Calculated properties

formula	symmetry	case	theory	result
hexagonal ordered Si0.5Ge0.5	P63mc, #186	-	HSE	wavenumber of the lowest-lying optical phonon at the Brillouin zone centre (negative if imaginary) 68.07 1/cm
monoclinic ordered NaInS1.5Se0.5	C2, #5	-	r²SCAN	wavenumber of the lowest-lying optical phonon at the Brillouin zone centre (negative if imaginary) 69.08 1/cm
Mg5Au	P4/mmm	-	LDA	wavenumber of the lowest-lying optical phonon at the Brillouin zone centre (negative if imaginary) 76.72 1/cm
trigonal VNb3CN3	P3m1, #156	-	GGA-PBEsol	wavenumber of the lowest-lying optical phonon at the Brillouin zone centre (negative if imaginary) 131.7 1/cm; phonon-limited in-plane resistivity ρab at 300 K 19.57 μΩ cm; phonon contribution to the c-axis resistivity at 300 K 59.61 μΩ cm; electron-phonon coupling parameter 0.256; electron mean free path at 300 K 6.986 nm
NiAs-type PtSn	P63/mmc, #194	-1.5% biaxial strain in the (0001) plane	PET-OMat-S (machine-learned potential)	wavenumber of the lowest-lying optical phonon at the Brillouin zone centre (negative if imaginary) 84.57 1/cm
tetragonal Rh2PdAl3 intermetallic	P4/mmm, #123	-	GGA-PBEsol	wavenumber of the lowest-lying optical phonon at the Brillouin zone centre (negative if imaginary) 94.04 1/cm; phonon-limited in-plane resistivity ρab at 300 K 13.16 μΩ cm; phonon contribution to the c-axis resistivity at 300 K 6.673 μΩ cm; electron-phonon coupling parameter 0.298; electron mean free path at 300 K 21.00 nm
rhombohedral Ba2La4SO7	R3m, #160	-	PET-OMAD-S+D3(BJ) (machine-learned potential)	wavenumber of the lowest-lying optical phonon at the Brillouin zone centre (negative if imaginary) -74.71 1/cm
trigonal ordered In0.5Ga0.5As0.25P0.75	P3m1, #156	-	r²SCAN	wavenumber of the lowest-lying optical phonon at the Brillouin zone centre (negative if imaginary) 44.06 1/cm
rhombohedral Ti3Cd2 intermetallic	R-3m, #166	on the lattice of Ti3Al2	GGA-PBEsol	wavenumber of the lowest-lying optical phonon at the Brillouin zone centre (negative if imaginary) 126.1 1/cm
YScIn2N4	I4/mmm	-	r²SCAN	wavenumber of the lowest-lying optical phonon at the Brillouin zone centre (negative if imaginary) 99.57 1/cm
delafossite AgAlO2	R-3m	+2.4% biaxial strain in the (10-10) plane	LDA	wavenumber of the lowest-lying optical phonon at the Brillouin zone centre (negative if imaginary) 106.7 1/cm; mean electronic dielectric constant ε∞ 6.034; long-wavelength refractive index n∞ averaged over polarisation directions 2.456
hexagonal W4TaN5 (tungsten tantalum nitride)	P-6m2, #187	-	GGA-PBEsol	wavenumber of the lowest-lying optical phonon at the Brillouin zone centre (negative if imaginary) 58.76 1/cm; phonon-limited in-plane resistivity ρab at 300 K 40.20 μΩ cm; phonon contribution to the c-axis resistivity at 300 K 58.06 μΩ cm; electron-phonon coupling parameter 1.534; electron mean free path at 300 K 1.973 nm